Computed values

The (0001) facet of intermetallic MgTi3Co4 (space group No. 166) was studied in PET-MAD, on structures that it relaxed and DFT didn't (remark: on the Co side of (0001)), where its dissociative adsorption barrier of gas-phase N2 (MLIP, on MLIP-relaxed structures) equals 0.00 eV.
Within PET-MAD, on structures that it relaxed and DFT didn't, the (10-14) surface of Dy2SeS (space group R-3m) (remark: on (10−14), next to Dy) is found to have a dissociative adsorption barrier of gas-phase N2 (MLIP, on MLIP-relaxed structures) of 2.16 eV.
The (121) surface of Mn2Ga3 (space group P4/m) was studied in PET-MAD, on structures that it relaxed and DFT didn't (remark: on (121), next to Ga and Mn), where its dissociative adsorption barrier of gas-phase N2 (MLIP, on MLIP-relaxed structures) equals 0.73 eV, its MLIP activation barrier E_a for dissociation of adsorbed N2 at MLIP-optimized geometries equals 1.67 eV, its MLIP transition-state energy for N2 dissociation on MLIP-relaxed structures equals 0.729 eV and its E_ads(dissociated N2, adjacent fragments, MLIP//MLIP) equals -0.51 eV.